## Ca<sub>2</sub>Pd<sub>4</sub>Ge<sub>3</sub>Si [#115]
r²SCAN results
average QTAIM atomic volume of Ca: 13.8 Å3
average QTAIM atomic volume of Pd: 21.2 Å3
average QTAIM atomic volume of Ge: 18.4 Å3
average QTAIM atomic volume of Si: 16.5 Å3

## AgAu<sub>5</sub>Ge [#123]
r²SCAN results
R(450 nm): 57 %
R(550 nm): 70 %
R(633 nm): 76 %
R(650 nm): 77 %

## Tl<sub>2</sub>MgSiS<sub>4</sub> [#121]
HSE06 results
theoretical min. direct gap: 1.55 eV
theoretical electronic band gap E<sub>g</sub> with SOC included: 1.23 eV
theoretical SOC-corrected minimum direct gap: 1.34 eV

## Sr<sub>2</sub>Cu<sub>3</sub> [#63]
r²SCAN results
ρλ product along the least favorable axis: 24.3 ×10⁻¹⁶ Ω m²

## C<sub>28</sub>H<sub>34</sub>N<sub>4</sub> [#2]
r²SCAN results
r²SCAN energy gap without spin-orbit interaction: 2.50 eV

## Na<sub>4</sub>SnO<sub>4</sub> [#2]
r²SCAN results
m<sub>e</sub>* (10° from [001]): 0.41 m0
electron mass 13° off the [1−10] direction: 0.43 m0
electron mass 28° off the [11−1] direction: 0.44 m0

## CaCoPN [P4/nmm]
r²SCAN results
V<sub>zz</sub>(Ca): 0.34 ×10²¹ V/m²
electric field gradient asymmetry η at the calcium nucleus: 0.00
absolute value of the nuclear quadrupole coupling constant of calcium: 0.331 MHz
Ca NQR frequency ν<sub>NQR</sub> (highest line): 0.071 MHz
V<sub>zz</sub>(Co): -2.49 ×10²¹ V/m²
electric field gradient asymmetry η at the cobalt nucleus: 0.00

## SrCa2IrO5 [Immm]
r²SCAN results
shear modulus: 63.2 GPa
tensile modulus: 165 GPa
Poisson's ratio: 0.30
crystal density: 6.03 g/cm^3
incompressibility K: 138 GPa
universal anisotropy factor A<sub>U</sub>: 2.8

## Ba<sub>2</sub>LaIrO<sub>6</sub> [#225]
r²SCAN results
Ir spin moment magnitude (with SOC): 0.77 Bohr magnetons
net spin magnetic moment including spin–orbit interaction: 1.77 μB per formula unit

## C4H10N10O8P2Zn3 [C2/c]
r2SCAN+rVV10 results
number of electrons in occupied 2p states per O atom: 5.1
VBM-referenced center of mass of the occupied O 2p partial DOS: -3.46 eV
number of electrons in occupied 2p states per N atom: 3.9
VBM-referenced center of mass of the occupied N 2p partial DOS: -5.75 eV
number of electrons in occupied 1s states per H atom: 0.5
VBM-referenced center of mass of the occupied H 1s partial DOS: -8.29 eV

## Sc2VO5 [Pna21]
r2SCAN+U results
mean atoms-in-molecules (AIM) charge on Sc: 2.12 e
mean atoms-in-molecules (AIM) charge on V: 2.21 e
mean atoms-in-molecules (AIM) charge on O: -1.29 e

## CuWO<sub>4</sub> [#2]
r²SCAN results
hull distance: 45 meV per atom
cohesive energy: 5.62 eV per atom
crystal density: 6.07 g/cm^3
formation enthalpy with spin-orbit coupling: -1.745 eV per atom
experimental value: CuWO4 (distorted wolframite, P-1): density = 7.79 g/cm³ (single crystal, X-ray density, X-ray diffraction)

## Ba<sub>2</sub>RhTaO<sub>6</sub> [#194]
r²SCAN results
shear modulus: 80.5 GPa
tensile modulus: 206 GPa
Poisson's ratio: 0.28
crystal density: 7.90 g/cm^3
incompressibility K: 156 GPa
universal anisotropy factor A<sub>U</sub>: 0.01

## Y12Cu5Bi [Immm]
r²SCAN results
number of electrons in occupied 4d states per Y atom: 2.1
yttrium 4d band centre (filled states only, Fermi level at zero): -1.45 eV
number of electrons in occupied 3d states per Cu atom: 9.7
copper 3d band centre (filled states only, Fermi level at zero): -3.44 eV
number of electrons in occupied 6s states per Bi atom: 1.7
bismuth 6s band centre (filled states only, Fermi level at zero): -11.45 eV

## ThSc<sub>4</sub>Mg<sub>3</sub> [#123]
r²SCAN results
imaginary dielectric function ε<sub>2</sub> (interband only) at 0.5 eV: 83
imaginary dielectric function ε<sub>2</sub> (interband only) at 0.75 eV: 50
imaginary dielectric function ε<sub>2</sub> (interband only) at 1 eV: 32
imaginary dielectric function ε<sub>2</sub> (interband only) at 1.25 eV: 24
imaginary dielectric function ε<sub>2</sub> (interband only) at 1.5 eV: 24
imaginary dielectric function ε<sub>2</sub> (interband only) at 2 eV: 21

## KMgScCl<sub>6</sub> [#163]
r2SCAN+rVV10 shifted to the HSE06 gap results
static refractive index n(0): 1.68
optical dielectric constant: 2.81
real part of the complex refractive index at 589 nm: 1.70
Δn (long-wavelength limit): 0.014
birefringence Δn at 589 nm: 0.016
V-number: 38